DFT results

## Sc9B3In2Sn [P-3m1]
PW91 results
energy of mixing from Sc3BIn and Sc3BSn in the Pm-3m structure: -3.438 meV/atom